compound & symmetry & method & result \\
\hline
RuCo3 & P-6m2 & r2SCAN meta-GGA & average phonon frequency of the Co atoms 184 cm^-1; average phonon frequency of the Ru atoms 189 cm^-1 \\
Ti2La2O5Se2 & C2/m & r2SCAN meta-GGA & phonon band centre 277 cm^-1; first-moment Debye temperature 531 K; maximum phonon gap width Δω_max 108 cm^-1; zero-point energy (ZPE) 51.5 meV atom⁻¹; specific isochoric heat capacity cv at T = 298 K 0.377 J/(g K) \\